## In2GeHfO7 (space group Cm), +1.5% biaxial strain in the (001) plane
GGA-PBEsol results
volume: 14.2 Å³ per atom

## HfZr3O8 (space group Pm)
GGA-PBEsol results
computed band gap: 4.29 eV